DFT results

## TaNb12Pt3 (Pmmm)
DFT (r2SCAN) results
remark: metallic, and in good metals electrons carry most of the heat
B/G ratio: 2.26
longitudinal wave speed cL: 5.46 km/s
transverse speed of sound: 2.88 km/s
average speed of sound: 3.22 km/s
Debye temperature θD: 369 K
amorphous limit of the lattice thermal conductivity: 0.92 W m⁻¹ K⁻¹

## TiRhIrCu (Pmmm)
DFT (r2SCAN) results
number of electrons in occupied 3d states per Cu atom: 9.6
Cu 3d-band center vs. EF (occupied states): -3.06 eV

## PtRhF6 (P-1)
DFT (r2SCAN) results
rate of change of the band gap with pressure: 0.6 meV/GPa
calculated band gap volume deformation potential: -0.03 eV
calculated slope of the minimum direct gap vs. ln(V/V0): -0.66 eV
normalized volume derivative of the magnetic moment, (V/M)(dM/dV): 0.27
bulk modulus B: 55.4 GPa

## Cs2BeTiS4 (Fddd)
r2SCAN+rVV10 results
calculated energy band gap: 2.41 eV

## Rb3U3TiS8 (R-3m)
r2SCAN+rVV10 results
DOS at EF with SOC: 0.32 per eV per atom

## Ce2Zn5Sn (Cmcm)
DFT (r2SCAN) results
reflectance at 450 nm: 47 %
reflectance at 550 nm: 50 %
reflectance at 633 nm: 54 %
reflectance at 650 nm: 55 %

## Sr2Pd3Si2 (C2/m)
DFT (r2SCAN) results
mean Bader effective charge QB of Sr: 1.36 e
mean Bader effective charge QB of Pd: -0.84 e
mean Bader effective charge QB of Si: -0.10 e

## Ce2Re3Si5 (P4/mnc)
DFT (r2SCAN) results
largest local spin moment inside an integration sphere: 0.47 μB
mean spin-splitting energy over the uppermost 1 eV of the occupied bands: 0.008 eV
average spin splitting in the lowest 1 eV of unoccupied states: 0.004 eV
largest transport spin polarization: 0.0 %
relative energy of the lowest-lying non-altermagnetic spin structure (lowest altermagnet taken as zero): 0.7 meV per magnetic atom